DFT results

Formula & Symmetry & Theory & Remark & ΔE$_f$ [eV/atom] & lab value \\
\hline
La$_2$YTi & Pmmm, #47 & DFT-r2SCAN & - & 0.23 & - \\
Ba$_3$Hf$_2$PbO$_9$ & P-3m1, #164 & SevenNet-0 (machine-learned potential) & - & -2.86 & - \\
YInSSe & R3m & MACE-MPA-0 (machine-learned potential) & - & -1.35 & - \\
Y$_2$In$_2$Se$_3$S$_3$ & Cm, #8 & HSE06+D3(BJ) & - & -1.50 & - \\
Pd2CuSn & P4/mmm & DFT-HSE06 & - & -0.52 & - \\
La$_2$B$_3$C & Imm2, #44 & DFT-PBEsol & - & -0.25 & - \\
Pb2GeSiO8 & C2/m & r2SCAN+rVV10 & - & -1.57 & - \\
NiAg$_3$ & Pmmm, #47 & r2SCAN+rVV10 & doubtful: it includes the strain energy of another functional's geometry & 0.20 & - \\
Cu$_2$InGaSe$_4$ & I-4, #82 & r2SCAN+D4 & - & -0.45 & - \\
Be4IrGa & F-43m & RPA@r2SCAN & - & -0.44 & - \\
BeS & P4$_2$/mnm, #136 & DFT-PBEsol & - & -1.05 & BeS (F-43m): formation enthalpy -233.9 kJ/mol (298 K) \\
LaAuMgSb$_2$ & P3m1, #156 & AM05 & - & -0.61 & - \\
SrRhNi & Imma, #74 & DFT-r2SCAN & - & -0.14 & - \\
Ca$_4$N$_2$HCl & R-3m, #166 & optB88-vdW & - & -1.46 & - \\
W$_2$Ir$_3$Zn & P4/mmm, #123 & DFT-HSE06 & doubtful: it includes the strain energy of another functional's geometry & -0.35 & - \\
Ca2AlNbO6 & I4/m & DFT-r2SCAN & - & -3.32 & - \\
SnPtS$_3$Se & C2/m, #12 & BLYP & doubtful: it includes the strain energy of another functional's geometry & -0.28 & - \\
HfZr2Al & P4/mmm & optPBE-vdW & - & -0.28 & - \\
Cs$_2$Mg$_2$CuAgSe$_4$ & C2/m, #12 & PET-OMat-S (machine-learned potential) & - & -0.97 & - \\
AgAuCl$_4$ & C2/c, #15 & DFT (LDA) & doubtful: it includes the strain energy of another functional's geometry & -0.49 & - \\
CoPtGe & F-43m & DFT-r2SCAN & - & -0.12 & - \\
SnGeSSe$_3$ & Pm, #6 & rVV10 & - & -0.22 & - \\
Tl2MnSnS4 & I-42m & r2SCAN+rVV10 & - & -0.71 & - \\
TiNbRu$_3$Al & Amm2, #38 & DFT-r2SCAN & - & -0.73 & - \\